Computed values

- a Si dangling bond (backed by three O) near the interface of SiO2 on Si(001), 3.1 Å into the amorphous SiO2 from interface 1, total charge 0, reaction: Si• + HCl → Si-Cl + H: RPBE (remark: one path at one site in one model; not checked against measurements) energy of the initial state relative to the neutral dangling bond alone and HCl in the gas 0.21 eV, energy of the transition state relative to the neutral dangling bond alone and HCl in the gas 0.60 eV, energy of the final state relative to the neutral dangling bond alone and HCl in the gas 0.10 eV, reaction energy from separated reactants to separated products -0.07 eV
- Ge3≡Ge• dangling bond near the GeO₂/Ge(001) interface, 0.9 Å into the Ge from interface 1, total charge 0, reaction: Ge• + HCl → Ge-Cl + H: r²SCAN+rVV10 (remark: one path at one site in one model; an end point may not be fully relaxed; may include a change elsewhere in the stack; not checked against measurements) energy of the initial state relative to the neutral dangling bond alone and HCl in the gas 0.08 eV, energy of the transition state relative to the neutral dangling bond alone and HCl in the gas 1.56 eV, energy of the final state relative to the neutral dangling bond alone and HCl in the gas 1.29 eV, reaction energy from separated reactants to separated products 1.46 eV
- a Ge dangling bond (backed by two Ge and one Si) near the interface of SiO2 on relaxed Si0.25Ge0.75(001), 0.5 Å into the Si0.25Ge0.75 from interface 2, total charge 0, reaction: Ge• + HCl → Ge-Cl + H: r2SCAN (remark: one path at one site in one model; the released atom ends up bonded, not free; the reactants have a lower arrangement; not checked against measurements) energy of the initial state relative to the neutral dangling bond alone and HCl in the gas 0.59 eV